Computed values

According to rev-vdW-DF2, an ordered monolayer of the sulfonic acid C6H6O3S (R-SO3H → RSO3* + H*, R = phenyl, H* on a surface anion) on clean (10-10) facet of GaN (coverage 3.04 molecules nm⁻², 1 per surface cell) (remark: this kind of calculation missed its lab check; such changes were mostly too negative) has a coating-induced work function change Δφ from the vacuum level shift under flat-band conditions of -1.23 eV.

At the r2SCAN+rVV10 on rev-vdW-DF2 geometries level, an ordered monolayer of the alkyne C20H38 (R-C≡CH → RCC* + ½ H2, R = octadecyl) on pristine (111) facet of Ni (coverage 3.85 molecules nm⁻², 1 per surface cell) (remark: this kind of calculation missed its lab check; such changes were mostly too negative) shows a work function change upon coating of -1.25 eV.

At the BEEF-vdW on rev-vdW-DF2 geometries level, an ordered monolayer of the amine C10H6F17N (R-NH2 → RNH2*, R = 1H,1H,2H,2H-perfluorodecyl) on bare WC(0001), ending in W (coverage 2.73 molecules nm⁻², 1 per surface cell) (remark: this kind of calculation missed its lab check; such changes were mostly too negative) shows a work function change upon coating of -1.15 eV.

According to rev-vdW-DF2, an ordered monolayer of the thiol C7H8S (R-SH → RS* + ½ H2, R = benzyl) on pristine (100) facet of Cu (coverage 5.26 molecules nm⁻², 2 per surface cell) (remark: this kind of calculation missed its lab check; without the metal adatoms that real thiolates bind; such changes were mostly too negative) has a work function change upon coating of -1.19 eV.